Simulation summary

PaZrPt4 (I4mm)
functional: r²SCAN
energy of formation: -1.15 eV per atom

zinc-blende CuCl (F-43m)
functional: HSE06
energy of formation: -0.65 eV per atom
observed: formation enthalpy -32.5 kcal/mol (298 K)

monoclinic ZnGaGeP3 (Cm)
functional: HSE06
energy of formation: -0.35 eV per atom

orthorhombic palladium diarsenide (Pnnm)
functional: r²SCAN
energy of formation: -0.32 eV per atom

hexagonal VOs3Rh2 (P-62m)
functional: r²SCAN
energy of formation: -0.16 eV per atom

tetragonal Sr2YCu3O6 (P4/mmm)
functional: r2SCAN+rVV10
energy of formation: -2.18 eV per atom

orthorhombic ordered CaSn0.5Ge0.5Te2 (Cmc2_1)
functional: r²SCAN
energy of formation: -1.02 eV per atom

Sr14C38P7 (P-3)
functional: r²SCAN
energy of formation: -0.42 eV per atom

Li2Th3As2O4 (I4/mmm)
functional: r²SCAN
energy of formation: -2.86 eV per atom

trigonal Li2MgO2 (P-3m1)
functional: r²SCAN
energy of formation: -2.35 eV per atom

cubic Ba2RhSbO6 (Fm-3m)
functional: r²SCAN
energy of formation: -2.08 eV per atom

rhombohedral Na2Li2CaP2 (R-3m)
functional: r2SCAN+rVV10
energy of formation: -0.82 eV per atom

rock-salt thallium(I) bromide
functional: r2SCAN+rVV10
energy of formation: -0.92 eV per atom
observed: TlBr (Pm-3m): formation enthalpy -173.2 kJ/mol (298.15 K)

MgHf4C3 (R-3m)
functional: r²SCAN
energy of formation: -0.84 eV per atom

tetragonal Na2Ti2As2N (I4/mmm)
functional: r2SCAN+rVV10
energy of formation: -1.09 eV per atom

SrPt2Ge2 (I4/mmm)
functional: PBE
energy of formation: -0.74 eV per atom

hexagonal PdTl (P6/mmm)
functional: PBEsol
energy of formation: -0.23 eV per atom

LiBeF3 (R3c)
functional: r2SCAN+rVV10
energy of formation: -3.36 eV per atom
observed: LiBeF3 (phase not stated): formation enthalpy -394.55 kcal/mol, or -3.4219 eV/atom (298 K)

hexagonal sodium nitride (P6/mmm)
functional: r²SCAN
energy of formation: 0.21 eV per atom

tetragonal KAlGe (P4/nmm)
functional: r2SCAN+rVV10
energy of formation: -0.28 eV per atom

trigonal Mg2SnCl6 (P-31m)
functional: r2SCAN+rVV10
energy of formation: -1.83 eV per atom

hexagonal LuCuAl (P-62m)
functional: r2SCAN+rVV10
energy of formation: -0.49 eV per atom

trigonal SrCu4Se4 (P-3m1)
functional: r²SCAN
energy of formation: -0.54 eV per atom

monoclinic OsPTe (P2_1/c)
functional: r²SCAN
energy of formation: -0.43 eV per atom

monoclinic barium pernitride (C2/c)
functional: r2SCAN+rVV10
energy of formation: -0.74 eV per atom
observed: formation enthalpy -41 kcal/mol (298 K)

tetragonal BaZnIn3 (I4mm)
functional: r²SCAN
energy of formation: -0.48 eV per atom

antiperovskite Y3AlC
functional: r²SCAN
energy of formation: -0.53 eV per atom

monoclinic Li5Ni2CrO4F4 (C2/m)
functional: r2SCAN+U
energy of formation: -2.45 eV per atom

hexagonal SrLaPt2Sb2 (P-6m2)
functional: PBEsol
energy of formation: -1.05 eV per atom

trigonal Li2AuTe2 (P-3m1)
functional: r2SCAN+rVV10
energy of formation: -0.44 eV per atom

TlCuZrS3 (Cmcm)
functional: HSE06
energy of formation: -1.15 eV per atom

LaGaSe2 (R-3m)
functional: r²SCAN
energy of formation: -1.45 eV per atom